First-principles data

orthorhombic Ba₄MgSi₂N₆ [Fddd], electron carriers
functional: HSE06+SOC
600 K Seebeck coefficient when doped to 1e+18 carriers per cubic centimeter: -624 μV K⁻¹
600 K Seebeck coefficient when doped to 1e+19 carriers per cubic centimeter: -426 μV K⁻¹
600 K Seebeck coefficient when doped to 1e+20 carriers per cubic centimeter: -233 μV K⁻¹
600 K Seebeck coefficient when doped to 1e+21 carriers per cubic centimeter: -73 μV K⁻¹

SrAuScTe3 [P21/m], holes
functional: HSE06+SOC
600 K Seebeck coefficient when doped to 1e+18 carriers per cubic centimeter: 459 μV K⁻¹
600 K Seebeck coefficient when doped to 1e+19 carriers per cubic centimeter: 275 μV K⁻¹
600 K Seebeck coefficient when doped to 1e+20 carriers per cubic centimeter: 117 μV K⁻¹
600 K Seebeck coefficient when doped to 1e+21 carriers per cubic centimeter: 39 μV K⁻¹

orthorhombic Cu₂SiS₃ [Cmc2₁], electron carriers
functional: r2SCAN+SOC
600 K Seebeck coefficient when doped to 1e+18 carriers per cubic centimeter: -646 μV K⁻¹
600 K Seebeck coefficient when doped to 1e+19 carriers per cubic centimeter: -448 μV K⁻¹
600 K Seebeck coefficient when doped to 1e+20 carriers per cubic centimeter: -256 μV K⁻¹
600 K Seebeck coefficient when doped to 1e+21 carriers per cubic centimeter: -98 μV K⁻¹

monoclinic La₂Ti₄O₁₁ [C2/c], electron carriers
functional: r2SCAN+SOC
remark: The electrons are so heavy that they may hop rather than move in bands, which the calculation assumes
600 K Seebeck coefficient when doped to 1e+18 carriers per cubic centimeter: -782 μV K⁻¹
600 K Seebeck coefficient when doped to 1e+19 carriers per cubic centimeter: -583 μV K⁻¹
600 K Seebeck coefficient when doped to 1e+20 carriers per cubic centimeter: -384 μV K⁻¹
600 K Seebeck coefficient when doped to 1e+21 carriers per cubic centimeter: -182 μV K⁻¹

BaGa2B2O7 [Cmcm], holes
functional: r2SCAN+SOC
600 K Seebeck coefficient when doped to 1e+18 carriers per cubic centimeter: 797 μV K⁻¹
600 K Seebeck coefficient when doped to 1e+19 carriers per cubic centimeter: 599 μV K⁻¹
600 K Seebeck coefficient when doped to 1e+20 carriers per cubic centimeter: 400 μV K⁻¹
600 K Seebeck coefficient when doped to 1e+21 carriers per cubic centimeter: 202 μV K⁻¹

monoclinic bismuth selenite [P2₁/c], electron carriers
functional: hybrid DFT (HSE06)
600 K Seebeck coefficient when doped to 1e+18 carriers per cubic centimeter: -690 μV K⁻¹
600 K Seebeck coefficient when doped to 1e+19 carriers per cubic centimeter: -492 μV K⁻¹
600 K Seebeck coefficient when doped to 1e+20 carriers per cubic centimeter: -294 μV K⁻¹
600 K Seebeck coefficient when doped to 1e+21 carriers per cubic centimeter: -103 μV K⁻¹

monoclinic magnesium metaborate [C2/c], holes in the valence band
functional: HSE06+SOC
600 K Seebeck coefficient when doped to 1e+18 carriers per cubic centimeter: 835 μV K⁻¹
600 K Seebeck coefficient when doped to 1e+19 carriers per cubic centimeter: 636 μV K⁻¹
600 K Seebeck coefficient when doped to 1e+20 carriers per cubic centimeter: 438 μV K⁻¹
600 K Seebeck coefficient when doped to 1e+21 carriers per cubic centimeter: 239 μV K⁻¹

monoclinic Ca₃Al₂P₄ [C2/c], holes in the valence band
functional: HSE06+SOC
600 K Seebeck coefficient when doped to 1e+18 carriers per cubic centimeter: 496 μV K⁻¹
600 K Seebeck coefficient when doped to 1e+19 carriers per cubic centimeter: 301 μV K⁻¹
600 K Seebeck coefficient when doped to 1e+20 carriers per cubic centimeter: 131 μV K⁻¹
600 K Seebeck coefficient when doped to 1e+21 carriers per cubic centimeter: 44 μV K⁻¹

rhombohedral Ba₂NF [R3̄m], holes in the valence band
functional: HSE06+SOC
600 K Seebeck coefficient when doped to 1e+18 carriers per cubic centimeter: 847 μV K⁻¹
600 K Seebeck coefficient when doped to 1e+19 carriers per cubic centimeter: 649 μV K⁻¹
600 K Seebeck coefficient when doped to 1e+20 carriers per cubic centimeter: 450 μV K⁻¹
600 K Seebeck coefficient when doped to 1e+21 carriers per cubic centimeter: 252 μV K⁻¹

monoclinic Cu₂MgSiTe₃S [Cm], holes in the valence band
functional: HSE06+SOC
600 K Seebeck coefficient when doped to 1e+18 carriers per cubic centimeter: 565 μV K⁻¹
600 K Seebeck coefficient when doped to 1e+19 carriers per cubic centimeter: 372 μV K⁻¹
600 K Seebeck coefficient when doped to 1e+20 carriers per cubic centimeter: 208 μV K⁻¹
600 K Seebeck coefficient when doped to 1e+21 carriers per cubic centimeter: 100 μV K⁻¹

monoclinic LaY₃O₆ [C2], holes in the valence band
functional: HSE06+SOC
remark: The holes are so heavy that they may hop rather than move in bands, which the calculation assumes
600 K Seebeck coefficient when doped to 1e+18 carriers per cubic centimeter: 765 μV K⁻¹
600 K Seebeck coefficient when doped to 1e+19 carriers per cubic centimeter: 566 μV K⁻¹
600 K Seebeck coefficient when doped to 1e+20 carriers per cubic centimeter: 368 μV K⁻¹
600 K Seebeck coefficient when doped to 1e+21 carriers per cubic centimeter: 174 μV K⁻¹

tetragonal MgCdSn₂As₄ [I4̄], electron carriers
functional: r2SCAN+SOC
remark: The undoped crystal's own electrons and holes change the coefficient by 10 μV/K or more up to 10¹⁸ per cm³ at 900 K, and the second set's often at heavier doping and lower temperature too. Those values hang on the gap, and on giving electrons and holes the same relaxation time. r2SCAN usually makes a gap too narrow. HSE06 gives these bands a gap of 0.80 eV
600 K Seebeck coefficient when doped to 1e+18 carriers per cubic centimeter: -227 μV K⁻¹
600 K Seebeck coefficient when doped to 1e+19 carriers per cubic centimeter: -90 μV K⁻¹